Computed values

- monoclinic ordered Hf0.5Zr0.5TiMoN3 (Pm, monoclinic), -2% biaxial strain in the (001) plane: r2SCAN volume 10 Å^3/atom